Computed values

Crystal	Space group	Case	Functional	Remark	Result
3C-SiC	F4̄3m	Si vacancy (VSi), 3C polytype, charge -1, spin 3/2, about Td symmetry, nucleus: Si with 4 C at 1.83 to 1.91 Å, 1.83 Å from the atom with the most spin, mean of 12 alike	HSE	-	local spin population from Voronoi analysis 0.008 electrons; net s-electron spin within the atom's projector augmented-wave sphere -0.003 electrons; N_p↑ − N_p↓ in the atom's PAW sphere -0.006 electrons; atomic d spin population ρ_d (PAW sphere) 0.009 electrons
diamond cubic Si	-	O–F defect pair (Oᵢ–Fᵢ), charge 0, spin 1/2, about Cs symmetry, nucleus: Si with 4 Si at 2.33 to 2.36 Å, 5.45 Å from the atom with the most spin	r2SCAN on HSE06 geometries	this charge is never the stable one	local spin population from Voronoi analysis 0.009 electrons
monoclinic HfO₂	-	Ni interstitial (Niᵢ), charge +1, spin 1/2, about Ci symmetry, nucleus: Hf with 7 O at 2.03 to 2.28 Å, 4.72 Å from the atom with the most spin, mean of 2 alike	PBEsol on HSE06 geometries	-	local spin population from Voronoi analysis -0.001 electrons
alpha-quartz SiO₂	P3₂21	C interstitial (Cᵢ), charge -1, spin 1/2, about C1 symmetry, nucleus: Si with 3 O at 1.62 to 1.63 Å and 1 C at 1.81 Å, 1.81 Å from the atom with the most spin, mean of 2 alike	DD-PBE0 on HSE06 geometries	-	local spin population from Voronoi analysis 0.033 electrons
β-Si₃N₄	-	As replacing N (AsN), charge -3, spin 1/2, on the N site with 3 Si at a mean 1.74 Å, about C1 symmetry, nucleus: Si with 3 N at 1.86 to 1.88 Å, 2.67 Å from the atom with the most spin	PBEsol on HSE06 geometries	this charge is never the stable one	local spin population from Voronoi analysis 0.112 electrons